DFT results

DFT (r2SCAN) predicts that a (100)-oriented As4Cd2GeSn surface (I-4, #82) (15.1 Å film) has a mean distance to the nearest neighbour of 2.520 Å, a distance between the film's outermost nuclei of 15.15 Å and a shortest distance between two atoms of 2.422 Å. hybrid DFT (HSE06) predicts that GaInN3Y (P21, #4) has a lattice constant a of 6.107 Å, a lattice constant b of 5.410 Å, a lattice constant c of 6.116 Å, a density of 5.973 g/cm³, a mean distance to the nearest neighbour of 2.038 Å and a β of the conventional cell of 119.8 °. DFT-PBEsol gives Mg2PbSnTe4 (P2/m) a lattice constant a of 7.538 Å, a lattice constant b of 4.352 Å, a lattice constant c of 7.547 Å, a density of 6.294 g/cm³, a mean distance to the nearest neighbour of 3.025 Å and a β of the conventional cell of 109.4 °. r2SCAN+SOC gives neutral interstitial bismuth (Bi_{i}) in Bi4SbSc5 (Immm, #71) (30-atom cell) a density of states within about 0.4 eV of the Fermi level of 0.279 states/eV per atom.